reaction N₂H₄* → NH₂NH* + H* on Ru(101̄5) precovered with 0.6 p-cymene per nm², 1.69 nm² cell, cymene: p-cymene by RPBE//rev-vdW-DF2 (remark: not checked against measurements; the search may have missed a lower arrangement of the layer) -> ΔE_rxn (species adsorbed separately) -0.20 eV
dissociation of adsorbed RhCl(CO)₂ into adsorbed Rh(CO)₂ and Cl on Rh(100) by rev-vdW-DF2 (remark: this method puts whole depositions too far uphill) -> ΔE_rxn (species adsorbed separately) -0.50 eV
dissociation of adsorbed CCHCH₂CHC into adsorbed CCHCHCHC and H on Pt(111) by optB88-vdW//rev-vdW-DF2 (remark: not checked against measurements) -> ΔE_rxn (species adsorbed separately) 0.08 eV
reaction AlCl₃* → AlCl₂* + Cl* on Al-terminated D023-ZrAl₃(110) by RPBE//rev-vdW-DF2 (remark: this method puts whole depositions too far uphill) -> ΔE_rxn (species adsorbed separately) -0.08 eV
the reaction Rh(CO)* → Rh* + CO* on Si-terminated MnP-type RhSi(011) (axes b < a < c) precovered with 15.2 Si per nm², 1.58 nm² cell by rev-vdW-DF2 (remark: this method puts whole depositions too far uphill; the surface itself rearranges) -> ΔE_rxn (species adsorbed separately) 1.04 eV
hydroxylated bixbyite In₂O₃(111) bearing 3.4 bridging OH groups per nm², reaction O-H* + SiH2Cl2 → O-SiH2Cl* + HCl (first ligand exchange), slab area 1.78 nm² per cell by rev-vdW-DF2//r²SCAN+rVV10 (remark: not checked against measurements) -> E_rxn at the preferred site among those considered (non-interacting reactants to non-interacting products) -0.59 eV
SiHCl₃* → SiHCl₂* + Cl* on Co/Si-terminated CoSi(100) with 4.3 preadsorbed PF₃ per nm², cell cross-section 1.17 nm^2 by rev-vdW-DF2 (remark: not checked against measurements; an adsorbed state may be short-lived) -> ΔE_rxn (species adsorbed separately) -0.45 eV
surface reaction Al(N(CH₃)₂)(ad) + H(ad) → Al(ad) + HN(CH₃)₂(ad) on Al-terminated Ni₂Al₃ (101̄1) by r²SCAN+rVV10//rev-vdW-DF2 (remark: this method puts whole depositions too far uphill) -> ΔE_rxn (species adsorbed separately) 0.18 eV
elementary step Al(N(CH₃)₂)2F* → Al(N(CH₃)₂)2* + F* over the Al–Ru-terminated (110) surface of RuAl by optB88-vdW//rev-vdW-DF2 (remark: this method puts whole depositions too far uphill) -> ΔE_rxn (species adsorbed separately) 1.11 eV
(110) surface of germanium with every outermost atom terminated by a single hydrogen atom, etch step (*Ge)(*GeH)2GeH + H(g) → Ge-H-Ge, with the radical bridging the two atoms whose bond has parted (H• breaking the Ge-Ge chain bond), supercell cross-section 1.36 nm² by r²SCAN+rVV10 (remark: not checked against measurements) -> relative energy of the product (separated reactants = 0) -0.58 eV
step in which adsorbed cyclo[C(CH₃)(SiI)CHCHCHCH] gives up I to the Si-terminated ZrSi₂(021) surface (axes c < a < b), leaving cyclo[C(CH₃)(Si)CHCHCHCH]* by rev-vdW-DF2 (remark: not checked against measurements) -> ΔE_rxn (species adsorbed separately) -1.01 eV
Si(100)-(2×1), with one Cl on each dimer atom, etch step (*O)(*Si)(*SiCl)SiCl + Cl(g) → Si-Cl-Si, with the radical bridging the two atoms whose bond has parted (Cl• breaking the Si-Si dimer bond; O inserted in one of its back bonds), 1.18 nm² cell by r²SCAN+rVV10 (remark: not checked against measurements; the product isn't quite the equation's; without the halogen atom's spin-orbit coupling) -> minimum ΔE_rxn over the sites sampled (separated reactants → product) -1.99 eV
surface dissociation step CH₃OH* + * → CH₃O* + H* on Hf/N-terminated HfN(100) by optB88-vdW//rev-vdW-DF2 (remark: not checked against measurements) -> ΔE_rxn (species adsorbed separately) -1.56 eV
amorphous Si₃N₄ surface terminated with 4.3 NH₂ and 4.3 NH per nm², etch step (*N)2(*NH)Si(OH) + H2O(g) → (*N)(*NH)Si(OH)2 + *NH (H2O breaking the Si-N back bond (to *N), with a neighbouring group of the surface as the proton's relay), reacting Si: initial d(Si-O) = 1.64 Å, d(Si-N) = 1.71, 1.79, 1.86 Å, 1.86 Å bond broken, 1.16 nm² supercell by r²SCAN+rVV10 (remark: not checked against measurements; its edge-sharing tetrahedra may be unusually reactive; one patch of a glass that a learned potential made; one site of one small amorphous model; the surface is metastable, as it has a lower form) -> relative energy of the product (separated reactants = 0) -1.94 eV
the reaction HfF4* + SiH3* → HfF3* + SiH3F* on Si-terminated HfSi(210) (axes b < c < a) by RPBE//rev-vdW-DF2 (remark: this method puts whole depositions too far uphill) -> ΔE_rxn (species adsorbed separately) 0.43 eV
elementary step CHCHCHCCCH* → CHCHCHCC* + CH* over the Si termination of hexagonal MoSi₂(101̄1) by r²SCAN+rVV10//rev-vdW-DF2 (remark: not checked against measurements) -> ΔE_rxn (species adsorbed separately) -0.36 eV